formula & case & theory & remark & result \\
\hline
gas-phase dissociative electron attachment e⁻ + SiF3(acac) → SiF3⁻ + acac & acac: acetylacetonato & B2GP-PLYP-D3(BJ)//ωB97X-D3(BJ) & not checked against measurements & reaction threshold energy from thermochemistry at 0 K 2.49 eV \\
amorphous multicomponent oxide with In, Ga and Zn cations in a mole ratio of 3:2:1 & In atom (bonded to 5 O; 3.58 Å from the defect) at an O vacancy holding two H (charge 0; as two H on metals; the missing O was bonded to 2 In, 1 Ga and 1 Zn; nearest metals Zn at 1.9 Å, Ga at 2.1 Å, In at 2.5 Å, In at 3.1 Å and In at 3.6 Å) & LAK on r2SCAN geometries & such values missed their lab check, which had only other elements; a learned potential made the glass & quadrupole coupling constant C_Q of ¹¹⁵In 190 MHz \\